First-principles data

H(ads) on Ru(0001) predosed with Cl to 6.9 atoms per nm² (1.02 nm² cell) was studied in r2SCAN+rVV10//rev-vdW-DF2 (remark: the same calculation in rev-vdW-DF2 missed its lab check on clean surfaces), where its formation energy (against H2(g)) equals -0.39 eV and its change in adsorption energy from the clean surface (positive if weaker) equals 0.33 eV.

the CHCHCCHCHO adsorbate on Cu(111) was studied in rev-vdW-DF2 (remark: this method missed its lab check), where its formation energy (against CH4(g), H2O(g) and H2(g)) equals 7.30 eV.

SiH<sub>2</sub>SiH<sub>2</sub> on Si-terminated hexagonal MoSi<sub>2</sub>(10-11) was studied in rev-vdW-DF2 (remark: this method missed its lab check; some starts fell apart, so it may be short-lived), where its formation energy (against SiH4(g) and H2(g)) equals -1.29 eV.

RhCp adsorbed on Si-terminated MnP-type RhSi(011) (axes b < a < c) was studied in RPBE//rev-vdW-DF2 (remark: the same calculation in rev-vdW-DF2 missed its lab check), where its formation energy (against Rh(s), CH4(g) and H2(g)) equals 5.38 eV.

Within RPBE//rev-vdW-DF2, CCHCHC adsorbed on Mo(321) (remark: the same calculation in rev-vdW-DF2 missed its lab check) is found to have a formation energy (against CH4(g) and H2(g)) of 4.35 eV.

NHCHCHN adsorbed on Al/Ni-terminated NiAl(110) was studied in optB88-vdW//rev-vdW-DF2 (remark: the same calculation in rev-vdW-DF2 missed its lab check), where its formation energy (against NH3(g), CH4(g) and H2(g)) equals 2.34 eV.

an O vacancy near the interface of amorphous Al2O3 on amorphous InGaZn4O7 (0.4 Å into the amorphous Al2O3 from interface 2, at a site bonded to 2 Al + 1 In, Fermi level at the VBM of amorphous InGaZn4O7, against O2 molecules) was studied in HISS (remark: one site in one model; not checked against measurements), where its formation energy (charge +1) equals 2.94 eV and its formation energy (charge 0) equals 5.69 eV.

Within HISS, N on O's site in amorphous Ga2O3 (at an O site originally bonded to Ga at 1.82 Å, Ga at 1.91 Å, Ga at 1.95 Å, Fermi level at the conduction band minimum, against ½N2 and ½O2) (remark: a learned potential made the glass; not checked against measurements, and a related check on crystals missed; a single hole may be bound too weakly; one site in one model) is found to have a formation energy (charge 0) of 5.16 eV.

an O vacancy near the interface of monoclinic HfO<sub>2</sub>(001) on amorphous SiO<sub>2</sub> (4.8 Å into the amorphous SiO2 from interface 1, at a site bonded to 2 Si, Fermi level at the VBM of monoclinic HfO2, against O2 molecules) was studied in r²SCAN (remark: one site in one model; not checked against measurements), where its formation energy (charge +2) equals 4.20 eV, its formation energy (charge +1) equals 5.15 eV and its formation energy (charge 0) equals 5.66 eV.

Ti(N(CH3)2)(NH2)Cp adsorbed on N/Ti-terminated TiN(100) was studied in RPBE//rev-vdW-DF2 (remark: the same calculation in rev-vdW-DF2 missed its lab check), where its formation energy (against Ti(s), CH4(g), NH3(g) and H2(g)) equals 6.82 eV.

Within HSE06, interstitial F in amorphous InGaZnO4 of low density (5.53 g/cm³) (at a site where it rests at charge -1 as a fluoride ion, with F bonded to Ga at 1.94 Å, In at 2.17 Å, Fermi level at the conduction band minimum, against ½F2) (remark: a learned potential made the glass; not checked against measurements; one site in one model) is found to have a formation energy (charge -1) of -3.53 eV.

Within rev-vdW-DF2, SiH<sub>3</sub>SiH<sub>2</sub>(ads) on C54-TiSi<sub>2</sub>(111) (Si-term., 17.6 Ti/nm² preadsorbed) (1.36 nm² cell) (remark: this method missed its lab check on clean surfaces; an adsorbate has partly split) is found to have a formation energy (against SiH4(g) and H2(g)) of -2.88 eV and a change in adsorption energy from the clean surface (positive if weaker) of -2.35 eV.

F interstitial in amorphous In-Ga-Zn-O (In:Ga:Zn = 3:1:2) (at a site where it rests at charge -1 as a fluoride ion, with F bonded to Zn at 1.93 Å, Zn at 2.09 Å, Zn at 2.16 Å, Fermi level at the conduction band minimum, against ½F2) was studied in DD-PBE0 (remark: a learned potential made the glass; not checked against measurements; one site in one model; includes a lasting rearrangement of the glass), where its formation energy (charge -1) equals -3.66 eV.

the CCHCHCC adsorbate on the Al/Co-terminated CoAl(110) facet was studied in optB88-vdW//rev-vdW-DF2 (remark: the same calculation in rev-vdW-DF2 missed its lab check), where its formation energy (against CH4(g) and H2(g)) equals 5.86 eV.

interstitial O in amorphous In-Zn oxide (In:Zn = 1:5) (at a site where it rests at charge 0 as a peroxide ion, with O bonded to Zn at 2.05 Å, In at 2.39 Å, and O bonded to Zn at 2.03 Å, Zn at 2.22 Å, Fermi level at the conduction band minimum, against ½O2) was studied in HISS (remark: a learned potential made the glass; not checked against measurements, and a related check on crystals missed; one site in one model), where its formation energy (charge 0) equals 0.32 eV and its formation energy (charge -2) equals -1.31 eV.

O-vacancy defect near the interface between Si<sub>4</sub>O<sub>5</sub>N<sub>2</sub> and Si(001) (0.3 Å into the amorphous Si4O5N2 from interface 1, at a site bonded to 2 Si, Fermi level at the VBM of Si, against O2 molecules) was studied in HISS (remark: one site in one model; not checked against measurements), where its formation energy (charge 0) equals 5.08 eV.

Within RPBE//rev-vdW-DF2, SiClF<sub>2</sub> on Ni-terminated δ-Ni<sub>2</sub>Si(100), axes b < a < c (remark: the same calculation in rev-vdW-DF2 missed its lab check) is found to have a formation energy (against HF(g), SiH4(g), HCl(g) and H2(g)) of -3.73 eV.

Within HSE06, O-vacancy defect near the interface between HfO<sub>2</sub> and Si(001) (0.3 Å into the amorphous HfO2 from interface 1, the upper (001) face of Si against HfO2, at a site bonded to 1 Hf + 2 Si, Fermi level at the VBM of Si, against O2 molecules) (remark: one site in one model; a lower structure may be missing; not checked against measurements) is found to have a formation energy (charge +2) of 5.18 eV.

Within RPBE//rev-vdW-DF2, the CH<sub>2</sub>NCHC adsorbate on the Co/Si-terminated CoSi(100) facet (remark: the same calculation in rev-vdW-DF2 missed its lab check) is found to have a formation energy (against CH4(g), NH3(g) and H2(g)) of 5.53 eV.

CHCO adsorbed on O-precovered Rh(111) with 6.0 O atoms per nm² (1.01 nm² cell) was studied in rev-vdW-DF2 (remark: this method missed its lab check on clean surfaces), where its formation energy (against CH4(g), H2O(g) and H2(g)) equals 2.97 eV and its change in adsorption energy from the clean surface (positive if weaker) equals 0.53 eV.

Ti(CH<sub>3</sub>C(CH<sub>2</sub>)CH<sub>3</sub>)Br<sub>3</sub> adsorbed on a (110)-oriented, aluminum-terminated Al<sub>3</sub>Ti substrate was studied in rev-vdW-DF2 (remark: this method missed its lab check; some starts fell apart, so it may be short-lived), where its formation energy (against Ti(s), HBr(g), CH4(g) and H2(g)) equals -2.76 eV.

Within r2SCAN+rVV10//rev-vdW-DF2, SiCH₂CHCH₂ surface species on a CoSi₂(111) slab with silicon termination (remark: the same calculation in rev-vdW-DF2 missed its lab check) is found to have a formation energy (against CH4(g), SiH4(g) and H2(g)) of 2.07 eV.

an interstitial N2 molecule in amorphous In-Ga-Zn oxide (In:Ga:Zn = 1:2:1) (at a site beside a void where it rests at charge 0 as an N2 molecule, with N bonded to Zn at 2.36 Å, and N bonded to no metal, Fermi level at the conduction band minimum, against N2 gas) was studied in HSE06 (relaxed in HSE06) (remark: a learned potential made the glass; not checked against measurements; without dispersion; one site in one model; includes a lasting rearrangement of the glass), where its formation energy (charge 0) equals 1.38 eV.

Within RPBE//rev-vdW-DF2, the CH<sub>3</sub>CCHC adsorbate on the Ni/Si-terminated NiSi(111) facet (remark: the same calculation in rev-vdW-DF2 missed its lab check) is found to have a formation energy (against CH4(g) and H2(g)) of 4.98 eV.